Calculated properties

At the DFT-r2SCAN level, BiCu2O2S2Y (space group P4mm, no. 99) shows a valence-band hole effective mass within the ab plane of 2.1 m₀ and an effective hole mass along the crystallographic c axis of 3.2 m₀.
According to DFT-r2SCAN, Pd8Ga2Sn (space group C2/m) has an unscreened Drude plasma frequency ħω_p of 5.24 eV, a smallest principal value of unscreened ħω_p of 4.90 eV, a localized surface plasmon resonance quality factor −ε1/ε2 at 633 nm of 0.40, a solar absorptance αs (opaque) of 35 %, a T_vis of a 10 nm film of 29 % and a hyperbolic window width of 0.00 eV.
According to r2SCAN+rVV10 shifted to the HSE06 gap, C2F4O4P4S4 (space group P2/c, no. 13) has a n∞ of 1.80, a high-frequency relative permittivity of 3.24, a refractive index at 589 nm of 1.84, a long-wavelength Δn of 0.109, a Δn at 589 nm of 0.126 and an Abbe number (νd) of 27.
According to r2SCAN+rVV10, Y5SiSe5 (space group C2/m) has a dNN(Y–Se) of 2.81 Å and a dNN(Y–Si) of 2.81 Å.
According to DFT-r2SCAN, Au2HfIn (space group P4/mmm, no. 123) has a wavelength at the reflectance minimum of 450 nm and a dip reflectivity R_dip of 51 %.
At the r2SCAN+rVV10 level, AcBr2OTl (space group P4/nmm, no. 129) shows an electron density-of-states effective mass of 0.39 m₀, an effective density of states at the conduction band edge at 300 K of 6.2e+18 cm^-3, an energy separation to the next conduction band of 0.31 eV, a hole mass of 0.70 m₀, a valence band DOS mass of 2.7 m₀ and a valence-band effective DOS at 300 K of 1.1e+20 cm^-3.
According to DFT-r2SCAN, GaNbZn2 (space group P4/mmm, no. 123) has a spectral reflectance R(λ) at 450 nm of 47 %, a spectral reflectance R(λ) at 550 nm of 45 %, a spectral reflectance R(λ) at 633 nm of 44 % and a spectral reflectance R(λ) at 650 nm of 44 %.
According to DFT-HSE06, C3H14F5N (space group P-1, no. 2) has a computed minimum direct band gap of 9.76 eV and a computed band gap in the presence of spin-orbit coupling of 9.76 eV.